[PBEsol on HSE06 geometries] α-Al2O3, (Mg_{Al}–Ca_{Al}) defect complex, charge -1, spin 1/2, about C1 symmetry, nucleus: Ca with 6 O at 2.08 to 2.33 Å, part of the defect, 2.12 Å from the atom with the most spin: eQV_zz/h for ⁴³Ca = -4.85 MHz, integrated spin magnetization in the atom's Voronoi volume = 0.019 electrons
[DD-PBE0 on HSE06 geometries] monoclinic HfO2, (Ca_{Hf}–C_{O}) defect complex, charge -1, spin 1/2, on the O site with 3 Hf at a mean 2.08 Å, about C1 symmetry, nucleus: Ca with 6 O at 2.20 to 2.41 Å, part of the defect, 2.93 Å from the atom with the most spin: eQV_zz/h for ⁴³Ca = -3.90 MHz, integrated spin magnetization in the atom's Voronoi volume = 0.000 electrons